PBEsol+DMFT predicts that CoPd2PtTe6 (space group R-3) (at 1.5 GPa) has a largest local d moment surviving at long times in the paramagnet of 0.177 μ_B, a largest unscreened (instantaneous) d-shell local moment of 1.360 μ_B and a m*/m_band of 1.117. MEAM (force field) predicts that CrCo5 (space group Amm2) has a cell volume per atom of 11.1 Å^3/atom. hybrid DFT (HSE06) predicts that MgMnIrPt (space group F-43m) (remark: not the ground state) has a bulk elastic modulus of 162 GPa. rVV10 predicts that C18H8N4O2 (space group C2/m) (at 1.5 GPa) (remark: doubtful) has an electron effective mass of 1.23 m_e.